formula, symmetry, system, functional, remark, result
ZrAgGa2, P4/mmm, -, GGA-PBEsol, without LO-TO splitting, highest optical phonon frequency at Γ 224 cm^-1
Sc3Zn2Ga, P-3m1, "+1.6% biaxial strain in the (0001) plane, other dimensions held", PET-OMat-S (machine-learned potential), -, lowest zone-center optical phonon frequency (negative if imaginary) 98.34 cm^-1
Y2TeS, No. 166, -, MS0, -, E_f -1.78 eV/atom
VCl2, No. 12, -, rVV10, -, total magnetic moment per atom 0.00 μ_B/atom